Relaxed structures from a DFT study of these cases:
- a Si dangling bond (backed by two Si and one O) with added NH2 near the interface of La-doped HfO2/SiO2 on Si(001)
- a Si dangling bond (backed by two Si and one O) near the interface of La-doped HfO2/SiO2 on Si(001)

They can include metastable forms and reference structures, such as a clean host or a free molecule. Learned potentials proposed many of the starting structures, and made any amorphous part.

A periodic cell (H5Hf29La4NO128Si122, charge +2), relaxed in r2SCAN:
289
Lattice="10.8885 0 0 0 10.8885 0 -0.2157 0.2866 38.3443" pbc="T T T"
Si 7.351 1.491 0.112
Si 6.452 6.594 0.279
Si 3.551 9.478 0.263
Si 1.633 7.004 0.44
Si 9.253 3.974 0.45
Si 4.268 4.347 0.504
Si 9.945 10.046 0.467
Si 0.693 0.967 0.584
Si 5.52 2.619 1.503
Si 5.319 8.307 1.497
Si 10.859 8.213 1.648
Si 8.005 5.502 1.704
Si 2.497 0.04 1.766
Si 8.238 0.078 1.79
Si 10.761 2.776 1.814
Si 2.755 5.523 1.871
Si 4.033 1.406 2.929
Si 6.719 9.582 2.936
Si 6.725 4.045 3.022
Si 9.436 6.87 2.977
Si 1.306 4.138 3.08
Si 4.085 6.977 3.084
Si 1.256 9.526 3.146
Si 9.435 1.476 3.221
Si 5.361 0.045 4.349
Si 2.695 2.755 4.388
Si 5.399 5.491 4.393
Si 10.795 5.518 4.394
Si 8.08 8.23 4.358
Si 10.814 0.046 4.499
Si 8.047 2.805 4.529
Si 2.663 8.224 4.494
Si 4.011 4.149 5.747
Si 1.329 1.412 5.789
Si 6.68 1.394 5.787
Si 9.457 4.174 5.797
Si 1.275 6.846 5.784
Si 6.765 6.849 5.753
Si 4.031 9.607 5.783
Si 9.42 9.568 5.774
Si 10.824 2.786 7.138
Si 2.642 5.483 7.139
Si 5.387 8.213 7.128
Si 10.806 8.226 7.147
Si 8.072 10.93 7.142
Si 2.675 0.056 7.177
Si 5.343 2.786 7.15
Si 8.109 5.52 7.177
Si 4.004 1.433 8.529
Si 9.443 1.412 8.479
Si 1.29 4.135 8.502
Si 6.729 4.134 8.5
Si 4.013 6.852 8.481
Si 9.468 6.88 8.523
Si 1.294 9.575 8.51
Si 6.731 9.576 8.502
Si 5.394 0.074 9.87
Si 10.828 0.084 9.863
Si 8.065 2.745 9.874
Si 2.62 2.773 9.89
Si -0.052 5.51 9.87
Si 5.366 5.497 9.874
Si 2.659 8.195 9.881
Si 8.094 8.233 9.88
Si 3.998 4.117 11.215
Si 9.466 4.113 11.156
Si 6.739 6.859 11.223
Si 4.034 9.597 11.185
Si 9.45 9.629 11.193
Si 1.271 1.434 11.275
Si 6.7 1.418 11.303
Si 1.318 6.823 11.268
Si 8.096 5.418 12.524
Si 10.812 8.264 12.53
Si 10.769 2.829 12.627
Si 5.394 8.267 12.573
Si 2.704 10.945 12.576
Si 8.132 10.963 12.64
Si 5.26 2.769 12.678
Si 2.674 5.405 12.658
Si 9.481 6.808 13.78
Si 6.694 4.139 13.932
Si 4.059 6.859 13.882
Si 1.293 9.63 13.874
Si 9.429 1.492 14.028
Si 6.773 9.594 13.975
Si 3.898 1.405 14.123
Si 1.299 4.04 14.087
Si 0.304 0.44 15.144
Si 2.488 8.047 15.141
Si 0.227 5.834 15.179
Si 7.948 7.9 15.151
Si 5.621 0.28 15.328
Si 5.63 5.774 15.254
Si 7.775 2.615 15.373
Si 1.974 2.154 15.478
O 1.353 6.953 15.557
O 6.794 6.865 15.678
O 6.7 1.434 15.766
O 8.899 8.359 16.385
H 5.022 5.207 16.48
O 3.186 8.587 16.497
H 10.771 10.813 16.462
O 10.489 5.42 16.604
O 8.221 3.414 16.71
O 5.058 10.453 16.668
O 2.024 2.354 17.122
Si 3.795 9.768 17.416
O 2.649 10.842 17.68
Si 8.916 8.306 18.003
Si 8.138 3.955 18.249
Si 10.531 5.614 18.202
Si 1.914 1.239 18.359
O 7.243 5.3 18.368
O 7.426 7.959 18.496
O 9.44 9.738 18.472
O 0.365 0.806 18.62
O 9.892 7.093 18.581
O 9.63 4.385 18.731
O 1.127 5.581 18.822
O 4.314 9.131 18.793
O 7.509 2.776 19.121
O 5.194 6.689 19.109
Si 6.814 6.621 19.224
Si 10.321 10.671 19.481
O 2.592 1.668 19.744
Si 4.282 7.838 19.798
O 5.743 0.95 19.921
Si 2.064 5.759 20.143
O 2.81 7.205 20.062
O 3.229 4.644 20.181
Si 6.573 2.257 20.335
O 0.362 9.559 20.251
O 9.393 0.574 20.495
O 5.598 3.536 20.72
O 7.307 6.67 20.752
O 2.913 9.856 20.893
O 5.136 8.458 21.047
Hf 4.778 10.593 21.131
O 0.589 3.09 21.248
Si 4.287 4.276 21.359
O 1.061 5.648 21.434
La 9.946 7.398 21.524
Si 1.442 9.763 21.498
O 9.486 4.988 21.556
O 8.479 9.181 21.649
Hf 2.119 1.95 21.704
O 7.475 2.077 21.672
Si 0.032 4.393 21.979
O 4.955 5.546 22.105
O 1.1 0.287 22.236
Hf 8.389 0.266 22.183
Hf 6.81 8.283 22.35
O 3.938 0.949 22.357
O 3.459 3.414 22.44
O 1.102 8.527 22.434
O 6.331 10.399 22.432
La 7.357 4.567 22.555
O 7.866 6.798 23.155
O 9.661 0.536 23.608
O -0.034 4.124 23.56
O 2.674 6.802 23.679
O 10.243 7.414 23.785
O 5.312 8.125 23.842
O 1.957 1.982 23.944
Hf 4.512 6.361 23.938
O 5.795 2.612 24.087
Hf 4.01 1.793 24.232
O 7.594 9.109 24.348
Hf 1.187 7.848 24.448
O 6.243 5.188 24.506
Hf 0.5 0.794 24.606
Hf 8.662 7.472 24.994
O 1.386 9.892 24.952
O 4.183 10.831 25.016
Hf 5.886 9.744 25.252
O 0.835 6.008 25.437
Hf 10.727 4.282 25.533
O 9.018 5.48 25.586
O 10.386 2.159 25.76
Hf 5.991 3.7 25.814
O 4.197 5.831 25.871
O 4.209 2.691 26.189
O 2.274 7.912 26.309
O 9.869 8.461 26.264
O 7.706 3.009 26.437
O 4.827 8.683 26.565
Hf 2.794 9.862 26.562
O 6.679 10.917 26.638
O 1.884 0.868 26.706
O 1.545 3.971 26.824
Hf 2.335 5.914 26.797
O 7.442 7.394 26.832
O 6.319 5.049 27.391
Hf 5.405 6.872 27.357
Hf 9.165 1.988 27.454
O 9.894 4.096 27.543
Hf 8.309 5.446 27.547
O 9.689 10.913 27.737
Hf 3.172 1.991 27.819
O 4.067 10.902 27.948
Hf 9.015 8.79 28.006
O 3.804 5.968 28.304
O 1.086 6.13 28.41
O 1.736 9.559 28.415
Hf 6.152 0.359 28.522
O 9.241 6.805 28.708
O -0.142 2.142 28.82
Hf 0.675 4.057 28.82
O 7.616 1.781 28.956
O 7.416 9.614 29.021
O 5.041 2.138 29.053
Hf 0.359 11.058 29.147
O 2.521 3.393 29.167
O 5.782 7.241 29.3
O 8.047 4.638 29.437
O 10.36 9.164 29.491
O 2.271 0.928 29.578
Hf 1.16 7.731 29.698
O 3.219 8.026 29.838
Hf 3.261 10.046 29.959
Hf 6.704 3.297 30.135
O 5.263 10.233 30.146
Hf 4.14 6.178 30.248
O 5.11 4.439 30.539
Hf 6.469 8.642 30.621
O -0.05 4.65 30.673
Hf 9.087 5.907 30.802
O 2.182 5.801 30.85
O 8.11 7.636 30.905
O -0.163 7.153 31.027
La 3.594 2.358 31.141
O -0.076 0.537 31.166
O 1.493 9.252 31.2
O 6.111 2.02 31.667
O 1.197 2.919 31.75
Si 1.346 4.697 31.807
O 5.127 7.446 31.759
O 7.866 4.281 31.852
O 3.366 10.887 31.864
La 9.778 8.987 31.965
Si 0.069 1.8 32.171
O 9.461 2.348 32.315
O 7.246 9.617 32.456
O 2.956 4.321 32.559
O 9.26 6.568 32.939
Hf 2.294 9.691 33.038
Si 8.494 3.4 33.063
O 0.675 5.247 33.169
Si 6.039 1.984 33.287
Si 4.644 7.446 33.318
O 3.112 7.936 33.37
O 0.561 1.339 33.68
O 4.836 3.053 33.653
O 5.779 0.479 33.837
Si 3.992 4.468 33.786
O 4.813 5.879 33.776
O 7.398 2.565 33.919
Si 10.147 5.624 33.859
O 0.308 9.727 33.881
Si 6.475 9.878 33.856
O 9.331 4.244 34.145
O 5.516 8.573 34.122
O 3.078 10.659 34.618
Si 0.067 11.095 34.751
O 9.441 0.561 35.234
O 3.261 4.468 35.212
O 7.406 9.882 35.218
O 10.498 6.205 35.336
Si 2.626 0.408 35.988
O 2.77 2.023 36.047
O 1.003 11.022 36.082
Si 8.271 10.834 36.191
Si 2.499 3.582 36.298
O 0.942 4.049 36.33
Si 0.096 5.401 36.635
H 6.65 8.107 36.6
H 7.862 7.008 36.899
O 7.271 0.981 37.012
O 3.472 10.641 37.241
N 7.061 7.487 37.285
O 9.083 9.996 37.336
O 9.686 5.007 37.517
O 0.971 6.453 37.488
H 0.833 1.823 37.624
O 3.125 3.937 37.741
O 8.023 3.117 38.222
O 5.083 5.751 38.248
O 2.411 8.466 38.247

A periodic cell (H5Hf29La4NO128Si122), relaxed in r2SCAN:
289
Lattice="10.8885 0 0 0 10.8885 0 -0.2157 0.2866 38.3443" pbc="T T T"
Si 7.338 1.506 0.144
Si 6.417 6.592 0.29
Si 3.56 9.476 0.282
Si 1.642 7.013 0.45
Si 9.243 3.973 0.471
Si 4.284 4.335 0.52
Si 9.937 10.037 0.486
Si 0.68 0.958 0.597
Si 5.518 2.615 1.501
Si 5.327 8.323 1.501
Si 10.864 8.201 1.639
Si 7.986 5.496 1.707
Si 2.493 0.03 1.764
Si 8.242 0.089 1.787
Si 10.751 2.777 1.814
Si 2.77 5.524 1.853
Si 4.027 1.404 2.936
Si 6.721 4.038 3.044
Si 9.43 6.864 2.978
Si 6.726 9.592 2.952
Si 1.311 4.141 3.075
Si 4.092 6.977 3.094
Si 9.439 1.477 3.241
Si 1.248 9.523 3.155
Si 5.359 0.049 4.346
Si 2.694 2.761 4.38
Si 5.398 5.492 4.385
Si 10.798 5.517 4.38
Si 8.082 8.227 4.351
Si 10.812 0.045 4.492
Si 8.044 2.802 4.527
Si 2.665 8.223 4.481
Si 1.331 1.412 5.789
Si 6.678 1.393 5.795
Si 4.01 4.153 5.75
Si 9.461 4.175 5.795
Si 1.275 6.846 5.783
Si 6.766 6.846 5.754
Si 4.031 9.606 5.783
Si 9.419 9.567 5.777
Si 5.342 2.789 7.139
Si 10.825 2.787 7.122
Si 2.64 5.482 7.127
Si 5.387 8.212 7.112
Si 10.806 8.226 7.132
Si 8.071 10.926 7.131
Si 2.678 0.058 7.163
Si 8.113 5.521 7.163
Si 4.003 1.437 8.525
Si 9.443 1.413 8.472
Si 1.288 4.135 8.498
Si 6.73 4.138 8.495
Si 4.013 6.853 8.475
Si 9.469 6.883 8.518
Si 1.293 9.577 8.504
Si 6.73 9.574 8.498
Si 10.83 0.088 9.842
Si 5.394 0.076 9.85
Si 8.064 2.744 9.853
Si 2.619 2.775 9.873
Si -0.052 5.513 9.852
Si 5.369 5.502 9.855
Si 2.657 8.195 9.86
Si 8.093 8.234 9.863
Si 9.462 4.116 11.142
Si 3.998 4.124 11.203
Si 6.739 6.863 11.218
Si 4.033 9.597 11.171
Si 9.451 9.633 11.18
Si 1.272 1.435 11.269
Si 6.699 1.419 11.292
Si 1.315 6.828 11.259
Si 8.099 5.42 12.499
Si 10.814 8.272 12.503
Si 5.261 2.772 12.646
Si 10.767 2.832 12.602
Si 2.671 5.411 12.632
Si 5.39 8.272 12.55
Si 2.704 10.944 12.555
Si 8.131 10.966 12.612
Si 9.482 6.816 13.762
Si 6.696 4.14 13.914
Si 4.052 6.868 13.871
Si 1.299 9.627 13.866
Si 9.425 1.496 14.01
Si 6.767 9.602 13.962
Si 3.901 1.406 14.105
Si 1.292 4.048 14.073
Si 0.31 0.452 15.108
Si 0.226 5.839 15.142
Si 7.938 7.904 15.108
Si 2.482 8.041 15.127
Si 5.633 5.778 15.213
Si 5.616 0.29 15.297
Si 7.769 2.61 15.335
Si 1.979 2.161 15.433
O 1.35 6.95 15.578
O 6.797 6.866 15.674
O 6.695 1.438 15.773
H 5.028 5.211 16.445
O 8.879 8.366 16.37
H -0.093 10.84 16.44
O 3.179 8.571 16.508
O 10.465 5.432 16.577
O 8.217 3.407 16.695
O 5.045 10.469 16.657
O 2.025 2.346 17.103
Si 3.792 9.769 17.389
O 2.635 10.822 17.704
Si 8.904 8.312 17.971
Si 8.138 3.958 18.213
Si 10.516 5.626 18.161
Si 1.909 1.243 18.325
O 7.238 5.301 18.366
O 7.423 7.971 18.509
O 9.426 9.74 18.467
O 0.361 0.819 18.635
O 9.88 7.103 18.575
O 9.621 4.402 18.722
O 1.11 5.594 18.8
O 4.317 9.158 18.796
O 7.513 2.794 19.118
O 5.188 6.691 19.098
Si 6.81 6.623 19.204
Si 10.304 10.678 19.461
O 2.583 1.678 19.726
Si 4.274 7.844 19.767
O 5.727 0.969 19.901
O 2.801 7.216 20.04
Si 2.05 5.772 20.107
O 3.211 4.653 20.155
Si 6.563 2.273 20.309
O 0.328 9.567 20.262
O 9.369 0.577 20.48
O 5.587 3.554 20.701
O 7.286 6.669 20.746
O 2.879 9.879 20.89
O 5.107 8.458 21.039
Hf 4.756 10.591 21.082
O 0.583 3.097 21.253
Si 4.267 4.286 21.331
O 1.056 5.662 21.412
La 9.931 7.407 21.483
Si 1.413 9.777 21.497
O 9.484 4.998 21.578
O 8.465 9.18 21.65
Hf 2.117 1.949 21.669
O 7.452 2.089 21.659
Si 0.04 4.41 21.975
O 4.92 5.559 22.087
O 1.077 0.302 22.245
Hf 8.362 0.275 22.156
O 3.932 0.943 22.338
Hf 6.786 8.289 22.328
O 3.449 3.412 22.41
O 1.083 8.54 22.436
O 6.311 10.399 22.389
La 7.331 4.586 22.51
O 7.828 6.801 23.154
O 9.63 0.552 23.588
O 0.004 4.15 23.56
O 2.642 6.807 23.696
O 10.217 7.415 23.762
O 5.291 8.129 23.834
O 1.957 1.987 23.936
Hf 4.487 6.367 23.924
O 5.791 2.588 24.076
Hf 3.999 1.782 24.209
O 7.572 9.117 24.34
Hf 1.151 7.865 24.447
O 6.205 5.172 24.476
Hf 0.48 0.805 24.562
Hf 8.643 7.477 24.975
O 1.357 9.911 24.951
O 4.167 10.826 25.011
Hf 5.868 9.738 25.252
Hf 10.717 4.296 25.524
O 0.795 6.039 25.455
O 8.995 5.481 25.574
O 10.383 2.167 25.742
Hf 5.989 3.686 25.79
O 4.18 5.854 25.863
O 4.204 2.692 26.176
O 9.856 8.467 26.245
O 2.253 7.933 26.303
O 7.701 2.988 26.413
O 4.814 8.681 26.567
Hf 2.778 9.878 26.561
O 6.667 10.911 26.636
O 1.883 0.878 26.718
O 1.532 3.994 26.808
Hf 2.32 5.937 26.788
O 7.43 7.401 26.82
Hf 9.163 1.991 27.439
O 6.317 5.047 27.364
Hf 5.396 6.869 27.35
O 9.881 4.103 27.535
Hf 8.303 5.461 27.542
O 9.685 10.918 27.727
Hf 3.18 1.995 27.816
O 4.066 10.905 27.942
Hf 9.012 8.799 27.995
O 3.795 5.968 28.296
O 1.08 6.141 28.408
O 1.728 9.568 28.414
Hf 6.148 0.358 28.52
O 9.238 6.819 28.693
O -0.145 2.149 28.806
Hf 0.672 4.066 28.809
O 7.613 1.788 28.942
O 5.039 2.14 29.044
O 7.413 9.615 29.016
Hf 0.356 11.067 29.144
O 2.515 3.399 29.155
O 5.779 7.24 29.291
O 8.036 4.654 29.43
O 10.352 9.172 29.485
O 2.27 0.934 29.574
Hf 1.152 7.741 29.703
O 3.215 8.028 29.82
Hf 3.251 10.048 29.969
Hf 6.7 3.303 30.126
O 5.256 10.232 30.141
Hf 4.132 6.184 30.243
O 5.106 4.444 30.522
Hf 6.466 8.643 30.623
O -0.053 4.654 30.658
O 2.174 5.81 30.842
Hf 9.083 5.907 30.812
O 8.104 7.632 30.899
O -0.171 7.16 31.027
La 3.588 2.362 31.145
O -0.08 0.541 31.156
O 1.497 9.258 31.194
O 6.11 2.022 31.646
O 1.189 2.921 31.74
O 5.117 7.448 31.744
O 7.861 4.279 31.84
Si 1.343 4.7 31.802
O 3.354 10.9 31.861
La 9.77 8.988 31.981
Si 0.064 1.8 32.17
O 9.453 2.348 32.292
O 7.25 9.622 32.439
O 2.951 4.327 32.544
O 9.255 6.555 32.935
Si 8.49 3.396 33.053
Hf 2.293 9.706 33.059
O 0.666 5.251 33.156
Si 6.032 1.983 33.271
Si 4.639 7.454 33.311
O 3.106 7.941 33.353
O 4.829 3.057 33.615
O 0.55 1.341 33.673
O 5.764 0.478 33.801
Si 3.982 4.471 33.782
O 4.808 5.881 33.751
O 7.391 2.563 33.9
Si 10.146 5.619 33.872
O 0.299 9.74 33.87
Si 6.482 9.886 33.852
O 9.329 4.234 34.129
O 5.516 8.586 34.084
O 3.074 10.663 34.618
Si 0.062 11.104 34.766
O 3.264 4.463 35.201
O 7.431 9.923 35.182
O 9.449 0.583 35.26
O 10.493 6.196 35.336
Si 2.634 0.41 36.008
O 2.762 2.028 36.01
O 1.011 11.011 36.074
Si 8.257 10.863 36.213
Si 2.501 3.585 36.309
O 0.95 4.066 36.309
H 7.108 6.77 36.456
Si 0.094 5.408 36.659
O 7.253 1.002 37.008
H 7.456 8.238 37.137
N 6.836 7.443 37.16
O 3.479 10.647 37.241
O 9.027 9.969 37.343
O 9.694 4.986 37.522
O 0.973 6.474 37.476
H 0.822 1.807 37.631
O 3.142 3.93 37.731
O 8.019 3.123 38.203
O 5.098 5.723 38.209
O 2.415 8.475 38.225

A periodic cell (H5Hf29La4NO128Si122), relaxed in r2SCAN:
289
Lattice="10.8885 0 0 0 10.8885 0 -0.2157 0.2866 38.3443" pbc="T T T"
Si 7.348 1.506 0.14
Si 6.448 6.6 0.31
Si 3.554 9.482 0.29
Si 9.25 3.975 0.468
Si 4.284 4.352 0.523
Si 1.639 7.018 0.457
Si 9.959 10.052 0.491
Si 0.699 0.968 0.615
Si 5.523 2.626 1.493
Si 5.321 8.318 1.497
Si 10.87 8.213 1.645
Si 8.005 5.503 1.709
Si 2.505 0.038 1.781
Si 8.248 0.09 1.783
Si 10.759 2.788 1.817
Si 2.765 5.529 1.859
Si 4.038 1.417 2.94
Si 6.725 9.594 2.942
Si 6.721 4.052 3.037
Si 9.439 6.878 2.984
Si 1.311 4.151 3.085
Si 4.083 6.988 3.096
Si 9.437 1.486 3.237
Si 1.252 9.532 3.165
Si 5.367 0.055 4.344
Si 2.697 2.77 4.383
Si 5.397 5.504 4.382
Si 10.8 5.528 4.389
Si 8.081 8.237 4.351
Si 10.812 0.058 4.492
Si 8.046 2.816 4.523
Si 2.666 8.232 4.491
Si 1.333 1.421 5.791
Si 6.682 1.404 5.793
Si 4.013 4.163 5.751
Si 9.461 4.184 5.798
Si 1.276 6.856 5.791
Si 6.767 6.855 5.754
Si 4.036 9.617 5.785
Si 9.419 9.577 5.776
Si 5.345 2.798 7.138
Si 10.827 2.797 7.124
Si 2.644 5.492 7.131
Si 5.39 8.222 7.114
Si 10.806 8.238 7.134
Si 8.074 10.937 7.131
Si 2.68 0.067 7.165
Si 8.114 5.531 7.165
Si 4.005 1.447 8.526
Si 9.446 1.422 8.473
Si 1.29 4.144 8.5
Si 6.732 4.147 8.496
Si 4.016 6.863 8.477
Si 9.469 6.893 8.52
Si 1.295 9.587 8.506
Si 6.732 9.585 8.499
Si -0.056 0.098 9.845
Si 5.395 0.086 9.851
Si 2.621 2.784 9.875
Si 8.066 2.754 9.854
Si -0.051 5.524 9.853
Si 5.371 5.512 9.857
Si 2.659 8.205 9.862
Si 8.094 8.244 9.865
Si 9.464 4.125 11.143
Si 3.999 4.134 11.205
Si 6.74 6.873 11.22
Si 4.035 9.607 11.172
Si 9.454 9.643 11.182
Si 1.275 1.445 11.271
Si 6.701 1.429 11.293
Si 1.317 6.838 11.26
Si 8.101 5.429 12.5
Si 10.816 8.282 12.505
Si 5.262 2.782 12.647
Si 10.769 2.842 12.604
Si 2.673 5.421 12.633
Si 5.392 8.281 12.552
Si 2.706 10.953 12.557
Si 8.133 10.975 12.613
Si 9.484 6.826 13.763
Si 6.698 4.149 13.916
Si 4.053 6.878 13.873
Si 1.301 9.636 13.869
Si 9.427 1.506 14.011
Si 6.769 9.612 13.963
Si 3.903 1.415 14.107
Si 1.293 4.058 14.075
Si 0.312 0.462 15.11
Si 0.227 5.849 15.143
Si 7.94 7.913 15.109
Si 2.484 8.051 15.13
Si 5.635 5.787 15.215
Si 5.618 0.299 15.299
Si 7.771 2.619 15.336
Si 1.981 2.171 15.435
O 1.351 6.959 15.581
O 6.799 6.875 15.676
O 6.697 1.447 15.775
H 5.029 5.22 16.446
O 8.881 8.374 16.372
H -0.091 10.851 16.442
O 3.181 8.58 16.512
O 10.465 5.441 16.578
O 8.22 3.415 16.695
O 5.048 10.477 16.659
O 2.026 2.357 17.105
Si 3.794 9.779 17.39
O 2.638 10.833 17.705
Si 8.907 8.32 17.972
Si 8.139 3.967 18.213
Si 10.517 5.635 18.162
Si 1.911 1.253 18.327
O 7.239 5.31 18.365
O 7.425 7.98 18.511
O 9.429 9.748 18.467
O 0.364 0.828 18.637
O 9.882 7.111 18.577
O 9.621 4.411 18.724
O 1.111 5.602 18.8
O 4.318 9.169 18.799
O 7.512 2.803 19.118
O 5.189 6.701 19.096
Si 6.811 6.632 19.204
Si 10.305 10.687 19.461
O 2.585 1.687 19.728
Si 4.275 7.853 19.767
O 5.727 0.978 19.901
O 2.802 7.225 20.04
Si 2.051 5.781 20.107
O 3.212 4.662 20.156
Si 6.562 2.282 20.309
O 0.327 9.576 20.266
O 9.368 0.586 20.479
O 5.587 3.563 20.701
O 7.286 6.676 20.747
O 2.877 9.89 20.893
O 5.106 8.465 21.04
Hf 4.756 10.599 21.081
O 0.586 3.106 21.254
Si 4.267 4.295 21.332
O 1.058 5.672 21.412
La 9.932 7.414 21.484
Si 1.411 9.787 21.501
O 9.486 5.004 21.582
O 8.465 9.187 21.648
Hf 2.12 1.957 21.67
O 7.451 2.098 21.658
Si 0.043 4.419 21.977
O 4.919 5.568 22.088
O 1.076 0.312 22.25
Hf 8.359 0.283 22.153
O 3.935 0.95 22.34
Hf 6.786 8.296 22.328
O 3.45 3.421 22.411
O 1.083 8.552 22.442
O 6.311 10.406 22.389
La 7.332 4.594 22.51
O 7.829 6.808 23.154
O 9.626 0.559 23.585
O 0.013 4.159 23.561
O 2.642 6.817 23.703
O 10.219 7.418 23.762
O 5.293 8.137 23.836
O 1.961 1.993 23.941
Hf 4.487 6.375 23.927
O 5.795 2.594 24.077
Hf 4.003 1.788 24.21
O 7.575 9.122 24.341
O 6.205 5.178 24.477
Hf 1.15 7.876 24.452
Hf 0.477 0.811 24.554
Hf 8.645 7.481 24.975
O 1.359 9.924 24.957
O 4.17 10.834 25.016
Hf 5.873 9.745 25.254
Hf 10.722 4.304 25.525
O 0.796 6.05 25.461
O 8.998 5.485 25.574
O 10.389 2.173 25.739
Hf 5.993 3.691 25.791
O 4.184 5.864 25.866
O 4.209 2.697 26.179
O 9.863 8.471 26.241
O 2.256 7.943 26.305
O 7.705 2.993 26.415
O 4.82 8.687 26.569
Hf 2.786 9.886 26.566
O 6.675 10.915 26.638
O 1.883 0.879 26.747
O 1.537 4.004 26.807
Hf 2.324 5.946 26.789
O 7.436 7.407 26.82
Hf 9.169 1.997 27.438
O 6.321 5.054 27.364
Hf 5.402 6.875 27.353
O 9.886 4.109 27.536
Hf 8.307 5.465 27.543
O 9.694 10.924 27.721
Hf 3.194 1.998 27.825
O 4.079 10.908 27.947
Hf 9.023 8.803 27.994
O 3.8 5.977 28.3
O 1.088 6.148 28.41
O 1.747 9.568 28.421
Hf 6.16 0.361 28.523
O 9.243 6.824 28.691
O -0.135 2.156 28.802
Hf 0.68 4.07 28.807
O 7.624 1.792 28.945
O 5.05 2.143 29.05
O 7.425 9.619 29.02
Hf 0.372 11.072 29.128
O 2.524 3.405 29.156
O 5.789 7.243 29.295
O 8.041 4.659 29.431
O 10.369 9.177 29.476
O 2.284 0.939 29.582
Hf 1.168 7.745 29.707
O 3.231 8.034 29.834
Hf 3.264 10.053 29.976
Hf 6.712 3.305 30.133
O 5.27 10.237 30.147
Hf 4.143 6.186 30.246
O 5.117 4.446 30.525
Hf 6.476 8.645 30.626
O -0.045 4.661 30.657
O 2.183 5.816 30.843
Hf 9.092 5.912 30.813
O 8.117 7.64 30.899
O -0.163 7.167 31.025
O -0.073 0.544 31.14
La 3.597 2.364 31.15
O 1.507 9.261 31.2
O 6.116 2.022 31.654
O 1.194 2.925 31.736
O 7.869 4.28 31.841
Si 1.352 4.704 31.801
O 5.134 7.45 31.753
O 3.368 10.901 31.869
La 9.785 8.999 31.971
Si 0.069 1.801 32.157
O 9.455 2.343 32.282
O 2.961 4.327 32.539
O 7.257 9.616 32.455
O 9.263 6.549 32.929
Si 8.499 3.394 33.052
Hf 2.302 9.707 33.064
O 0.681 5.259 33.156
Si 6.04 1.983 33.279
Si 4.65 7.45 33.317
O 3.119 7.944 33.36
O 4.832 3.053 33.624
O 0.555 1.336 33.658
O 5.78 0.477 33.814
Si 3.986 4.468 33.785
O 4.812 5.878 33.755
O 7.398 2.569 33.903
Si 10.156 5.618 33.868
O 0.309 9.736 33.866
Si 6.492 9.882 33.866
O 9.351 4.226 34.123
O 5.526 8.576 34.109
O 3.073 10.668 34.627
Si 0.057 11.104 34.752
O 9.428 0.567 35.206
O 3.251 4.466 35.195
O 7.415 9.897 35.218
O 10.495 6.2 35.334
Si 2.623 0.418 36.013
O 2.761 2.035 36.019
O 0.998 11.029 36.066
Si 8.274 10.854 36.216
Si 2.499 3.593 36.314
O 0.946 4.069 36.32
H 6.671 8.139 36.646
Si 0.095 5.416 36.66
H 7.871 7.02 36.931
O 7.266 0.995 37.008
O 3.466 10.65 37.246
N 7.071 7.499 37.316
O 9.112 10.02 37.328
O 9.682 5.01 37.517
O 0.969 6.482 37.479
H 0.848 1.809 37.648
O 3.146 3.949 37.729
O 8.033 3.121 38.2
O 5.088 5.757 38.231
O 2.409 8.481 38.229
